Calculated properties

Compound & Space group & Case & Theory & Remark & Energy of substitution [eV] \\
\hline
FeSi-type RuSi & P213 & Ge substituting for Si, 1 in 16 & DFT (r2SCAN) & doubtful: it includes the strain energy of another functional's geometry & 0.85 \\
MgZnO$_{2}$ & P3m1 & lithium substituting for zinc (LiZn) (site 2 of 2), 1/8 substitution & PET-OMat-S (machine-learned potential) & - & 0.49 \\